formula & space group & system & theory & result & expt. \\
\hline
Al$_5$As$_2$Sb$_3$ & R3m, #160 & (11$\bar{2}$0) surface, 4.2 Å thick layer & r²SCAN & theoretical smallest direct gap 2.084 eV & - \\
KMnO4 & Pnma & (001) surface, 7.4 Å film & HISS & theoretical smallest direct gap 4.147 eV & - \\
LiCdPSe$_4$ & I$\bar{4}$, #82 & - & HISS+SOC & theoretical smallest direct gap 3.583 eV & - \\
Pb$_6$STe$_5$ & P$\bar{3}$m1, #164 & (10$\bar{1}$0) surface, 11.7 Å thick layer & HISS+SOC & theoretical smallest direct gap 0.591 eV & - \\
PbF$_3$ & - & (001) thin film, roughly 9 Å in thickness, outermost F sites occupied by Cl & MVS & theoretical smallest direct gap 3.281 eV & - \\
Mg$_4$SeTe$_3$ & R3m, #160 & (11$\bar{2}$0) surface, 4.5 Å thick layer & HSEsol & theoretical smallest direct gap 3.750 eV & - \\
CaZnAs & C2/m, #12 & - & HISS & theoretical smallest direct gap 1.336 eV & - \\
Mg$_2$GeSe$_4$ & I$\bar{4}$2m, #121 & (101) surface, 15.7 Å thick layer & WC & theoretical smallest direct gap 1.933 eV & bulk Mg2GeSe4 (orthorhombic, Pnma): band gap = 2.02 eV (single crystal) \\
MgZn$_2$P$_2$ & P$\bar{3}$m1, #164 & - & HSE06 & theoretical smallest direct gap 2.049 eV; hole mass (harmonic mean over directions) 0.275 m_e & - \\
Zn2AlNO2 & Cmc21 & - & HSE06 & theoretical smallest direct gap 3.277 eV & - \\
BaMgAsF & P4/nmm, #129 & - & N12-SX & theoretical smallest direct gap 1.984 eV & - \\
HgPb$_2$Br$_4$ & C2/m, #12 & (001) surface, 21.7 Å thick layer & r²SCAN & theoretical smallest direct gap 2.290 eV & - \\
FrNa$_2$P & Pmmn, #59 & (100) surface, 5.0 Å thick layer & HSE06 & theoretical smallest direct gap 0.818 eV & - \\
IrSbTe & P213 & (001) surface, 6.4 Å film & HSE06 & theoretical smallest direct gap 0.829 eV & - \\
BaMg$_2$Bi$_2$ & I4/mmm, #139 & (101) surface, 13.2 Å thick layer & HISS & theoretical smallest direct gap 1.325 eV & - \\
Zn$_3$SSe$_2$ & I$\bar{4}$m2, #119 & (100) surface, 7.8 Å thick layer & r2SCAN+D4 & theoretical smallest direct gap 2.481 eV & - \\